Calculated properties

formula & case & method & remark & result \\
\hline
aqueous-phase scission of the silicon–germanium bond in SiH$_{2}$(GeH$_{3}$)-GeH$_{3}$ (a molecular model for SiGe) by the HF$_{2}$⁻ ion & 1 extra explicit H2O, 1 M etchant, associative mechanism & LC-ωPBE-D3(BJ)/SMD//B3LYP-D4 & this method missed its lab check; with so few waters the separated reactants lie too high, so the etchant seems too reactive & G(reactant complex) − G(separated reactants) at 25 °C 32.5 kJ mol⁻¹; ΔG$_{TS1}$ relative to the sum of the isolated reactants (Si–F bond making, T = 25 °C) 76.5 kJ mol⁻¹; Gibbs free energy change for forming the intermediate adduct from the separated reactants at 25 °C 67.5 kJ mol⁻¹; Gibbs energy change from the separated reactants to transition state 2 (Si–Ge bond scission accompanied by 2 hydrogen transfers) at 25 °C 111.0 kJ mol⁻¹; ΔG of the product complex vs. separated reactants (25 °C) -40.5 kJ mol⁻¹ \\
the aqueous cleavage of the Si-As bond of SiH2(OH)-AsH2 (a cluster model of arsenic-doped silicon) by water (helped by NH3) & 3 further explicit waters, etchant at 1 mol/L, associative path & ωB97M-V/C-PCM//B3LYP-D4 & this method missed its lab check & G(reactant complex) − G(separated reactants) at 25 °C 19.4 kJ mol⁻¹; ΔG‡(TS1) vs. separated reactants (Si–O formation + H transfer, 25 °C) 54.1 kJ mol⁻¹; Gibbs free energy at 25 °C of adduct intermediate Int1 referenced to the infinitely separated reactants 28.2 kJ mol⁻¹; ΔG of TS2 vs. separated reactants (Si–As cleavage, 25 °C) 28.8 kJ mol⁻¹; relative Gibbs energy ΔG of INT2 (bond cleaved, incoming group bound to the central atom, 25 °C, separated reactants as zero) -1.9 kJ mol⁻¹; Gibbs free energy of TS3 (H transfer) relative to the separated reactants at 25 °C 17.1 kJ mol⁻¹ \\
the aqueous cleavage of the V-O bond of VO(OH)2-OVO(OH)2 (a cluster model of V2O5) by F⁻ & 3 further explicit waters, etchant at 1 mol/L, a path on which the metal first binds the new group & ωB97M-V/C-PCM//B3LYP-D4 & this method missed its lab check; a structure keeps a stray imaginary mode; includes the metal's uptake of water; the metal may hold too few waters; forms with a further bridge, which can be much lower, were left out & G(reactant complex) − G(separated reactants) at 25 °C -8.7 kJ mol⁻¹ \\
the aqueous cleavage of the Si-N bond of Si(OSiH3)(NH2)2-NHSiH3 (a cluster model of silicon oxynitride) by OH⁻ with N(CH3)4⁺ & 3 further explicit waters, etchant at 1 mol/L, its parts already together, associative path & ωB97M-V/C-PCM//B3LYP-D4 & this method missed its lab check & G(reactant complex) − G(separated reactants) at 25 °C 35.7 kJ mol⁻¹; ΔG$_{TS1}$ relative to the sum of the isolated reactants (Si–O bond making, T = 25 °C) 50.1 kJ mol⁻¹; Gibbs free energy at 25 °C of adduct intermediate Int1 referenced to the infinitely separated reactants 5.5 kJ mol⁻¹; Gibbs free energy change from the isolated reactants to the second transition state (hydrogen transfer) at 25 °C 47.6 kJ mol⁻¹; Gibbs free energy of the second intermediate (adduct) relative to the separated reactants at 25 °C 49.2 kJ mol⁻¹; ΔG(TS3, Si–N cleavage) vs. separated reactants at 25 °C 56.6 kJ mol⁻¹ \\
Si–Si cleavage step in silicon wet etching by aqueous HF$_{2}$⁻ with NH$_{4}$⁺ (cluster model SiH(SiH$_{3}$)(OH)-SiH$_{3}$) & reactants plus 3 explicit H2O, preformed etchant complex conc. 1 M, associative mechanism & LC-ωPBE-D3(BJ)/SMD//B3LYP-D4 & this method missed its lab check & G(reactant complex) − G(separated reactants) at 25 °C 21.1 kJ mol⁻¹; Gibbs activation energy ΔG‡ of TS1 measured from the separate reactants (2 H transfers with formation of the Si-F bond, 25 °C) 61.1 kJ mol⁻¹; Gibbs free energy change for forming the intermediate adduct from the separated reactants at 25 °C 37.2 kJ mol⁻¹; ΔG(25 °C) for separated reactants → TS2 (3 H transfers accompanying Si–Si cleavage) 97.2 kJ mol⁻¹; ΔG of the product complex vs. separated reactants (25 °C) -84.5 kJ mol⁻¹ \\
Si–Si bond scission by HF$_{2}$⁻ in water for the silicon model cluster Si(OH)$_{3}$–SiF$_{3}$ & 3 extra explicit H2O, [etchant] = 1 M, associative pathway & PBE0-D3(BJ)/SMD//B3LYP-D4 & this method missed its lab check & G(reactant complex) − G(separated reactants) at 25 °C -0.1 kJ mol⁻¹; ΔG$_{TS1}$ relative to the sum of the isolated reactants (Si–F bond making, T = 25 °C) 31.8 kJ mol⁻¹; Gibbs free energy at 25 °C of adduct intermediate Int1 referenced to the infinitely separated reactants 0.5 kJ mol⁻¹; Gibbs free energy of TS2 (Si–Si bond cleavage) relative to the separated reactants at 25 °C 20.9 kJ mol⁻¹; relative Gibbs energy ΔG of INT2 (bond cleaved, incoming group bound to the central atom, 25 °C, separated reactants as zero) -7.2 kJ mol⁻¹; ΔG of TS3 vs. separated reactants (Si-O bond forming, 2 H transfers, 25 °C) -6.4 kJ mol⁻¹ \\
the aqueous oxidation of the Ge-Si bond of Ge(SiH3)(OH)2-SiH3 (a cluster model of SiGe) by H2O2 & no further explicit waters, etchant at 1 mol/L, multistep oxidation & ωB97M-V/SMD//B3LYP-D4 & this method missed its lab check & G(reactant complex) − G(separated reactants) at 25 °C 21.4 kJ mol⁻¹; ΔG‡(TS1) vs. separated reactants (Ge–O formation + H transfer, 25 °C) 110.2 kJ mol⁻¹; Gibbs free energy at 25 °C of adduct intermediate Int1 referenced to the infinitely separated reactants 89.3 kJ mol⁻¹; Gibbs energy of the second transition state relative to the separated reactants (Si-O forms and Ge-O breaks, 25 °C) 109.0 kJ/mol; ΔG of INT2 relative to the separated reactants (bond intact, 25 °C) 93.7 kJ mol⁻¹; ΔG(TS3, Ge–Si cleavage) vs. separated reactants at 25 °C 102.2 kJ mol⁻¹ \\
aqueous-phase Si-N cleavage by HF + H$_{3}$PO$_{4}$ in Si(NH$_{2}$)(OH)$_{2}$-N(SiH$_{3}$)$_{2}$ (SiN cluster model) & reactants plus 3 explicit H2O, preformed etchant complex conc. 1 M, associative mechanism & r2SCAN-D4/SMD//B3LYP-D4 & this method missed its lab check & G(reactant complex) − G(separated reactants) at 25 °C -25.3 kJ mol⁻¹; ΔG‡(TS1) vs. separated reactants (Si–F formation + H transfer, 25 °C) -8.1 kJ mol⁻¹; Gibbs free energy at 25 °C of adduct intermediate Int1 referenced to the infinitely separated reactants -37.2 kJ mol⁻¹; Gibbs free energy change from the isolated reactants to the second transition state (hydrogen transfer) at 25 °C -31.2 kJ mol⁻¹; Gibbs free energy of the second intermediate (adduct) relative to the separated reactants at 25 °C -30.0 kJ mol⁻¹; ΔG(TS3, Si–N cleavage) vs. separated reactants at 25 °C -16.5 kJ mol⁻¹ \\
cleavage of the Cd–S bond by HBr in water for the Cd(OH)(H$_{2}$O)$_{2}$-SH cluster model of CdS & pathway with the new ligand coordinating to the metal first, 3 additional explicit waters, preformed etchant complex at 1 mol/L & PBE0-D3(BJ)/SMD//B3LYP-D4 & this method missed its lab check; includes the metal's uptake of water; the metal may hold too few waters & G(reactant complex) − G(separated reactants) at 25 °C -66.7 kJ mol⁻¹; ΔG$_{TS1}$ relative to the sum of the isolated reactants (Cd–Br bond making, T = 25 °C) -58.4 kJ mol⁻¹; G$_{rel}$ of the intermediate after coordination of a new non-water ligand to the metal and before bond cleavage (25 °C, reference: separated reactants) -93.0 kJ mol⁻¹; ΔG of TS2 vs. separated reactants (Cd–S cleavage, 25 °C) -30.3 kJ mol⁻¹; ΔG of the product complex vs. separated reactants (25 °C) -38.6 kJ mol⁻¹ \\
aqueous-phase Si-N cleavage by HF + HCl in Si(NHSiH$_{3}$)(NH$_{2}$)$_{2}$-NHSiH$_{3}$ (SiN cluster model) & reactants plus 3 explicit H2O, preformed etchant complex conc. 1 M, associative mechanism & ωB97M-V/C-PCM//B3LYP-D4 & this method missed its lab check & G(reactant complex) − G(separated reactants) at 25 °C -38.3 kJ mol⁻¹; ΔG$_{TS1}$ relative to the sum of the isolated reactants (Si–F bond making, T = 25 °C) -11.9 kJ mol⁻¹; Gibbs free energy at 25 °C of adduct intermediate Int1 referenced to the infinitely separated reactants -115.7 kJ mol⁻¹; ΔG$_{TS2}$ relative to the free reactants (Si-O bond forming, T = 25 °C) -71.2 kJ mol⁻¹; Gibbs free energy of the second intermediate (adduct) relative to the separated reactants at 25 °C -75.7 kJ mol⁻¹; free energy of the third transition state (2 hydrogen transfers) relative to the isolated reactants at 25 °C -63.0 kJ mol⁻¹ \\
the aqueous cleavage of the Sc-O bond of Sc(OH)2(H2O)-OSc(OH)2(H2O) (a cluster model of Sc2O3) by H3PO4 & 3 further explicit waters, etchant at 1 mol/L, a path on which the metal first binds the new group & r2SCAN-D4/SMD//B3LYP-D4 & this method missed its lab check; a structure keeps a stray imaginary mode; includes the metal's uptake of water; the metal may hold too few waters; forms with a further bridge, which can be much lower, were left out & G(reactant complex) − G(separated reactants) at 25 °C -120.2 kJ mol⁻¹ \\
aqueous-phase scission of the germanium–silicon bond in GeH(SiH$_{3}$)(OH)-SiH$_{3}$ (a molecular model for SiGe) by the NH$_{2}$O⁻ ion & 3 extra explicit H2O, [etchant] = 1 M, direct route, no adduct & r2SCAN-D4/SMD//B3LYP-D4 & this method missed its lab check & G(reactant complex) − G(separated reactants) at 25 °C -2.5 kJ mol⁻¹; G$_{rel}$ of the intermediate after bond scission and attachment of a new group to the center (25 °C, reference: separated reactants) 72.3 kJ mol⁻¹; Gibbs free energy change from the isolated reactants to the second transition state (hydrogen transfer) at 25 °C 72.6 kJ mol⁻¹; ΔG of the product complex vs. separated reactants (25 °C) -6.2 kJ mol⁻¹ \\